| crystal | symmetry | system | measured | theory | remark | result |
|---|---|---|---|---|---|---|
| CoSBr | Pmmn | sheet, 2 layers | - | rVV10 | - | calculated VBM–CBM gap 0.00 eV |
| AgGaTe2 | I-42d | Pb substituting for Ag, 1 in 8 | - | SCAN | doubtful: it includes the strain energy of another functional's geometry | substitution energy E_sub 1.32 eV |
| Zr2CN | C2/m, No. 12 | (010) face, thickness t = 6.6 Å | - | GGA-PBE | - | mean nearest-neighbour distance 2.168 Å; height difference between the highest and lowest nuclei in the film 4.873 Å; shortest interatomic contact 2.130 Å |
| fluorite-type CoSi2 | - | (110) face, thickness t = 5.6 Å | - | GGA-PBE | doubtful: it includes the strain energy of another functional's geometry | γ_surf 1.70 J/m^2 |
| LiSnSb | Cmc21 | (100) surface, 8.5 Å film | - | GGA-PBE | - | EA 3.73 eV |
| GeBiSbTe4 | R3m, No. 160 | neutral germanium interstitial, 28-atom host supercell | - | r2SCAN+rVV10 | - | maximum change in position of a host atom 0.357 Å |
| NiCo2SiGe | P3m1 | (11-20) surface, 3.8 Å film | - | rSCAN | doubtful: it includes the strain energy of another functional's geometry | γ_surf 1.77 J/m^2 |
| ordered Al0.5In0.5N | P3m1, No. 156 | - | Al0.5In0.5N (alloy, wurtzite, P63mc): optical gap 2.56 eV (film, sputtered on sapphire, degenerate n-type 10^20-10^21 cm-3, Burstein-Moss shifted) | HSE | - | calculated VBM–CBM gap 1.98 eV |